Calculations on Ru interstitial in a-GeSe (total cell charge +2, mean over cells of the lowest-energy site) with r²SCAN (remark: this method missed its lab check; a learned potential made the glass) yield a nearest-neighbor distance of Ru of 2.35 angstrom.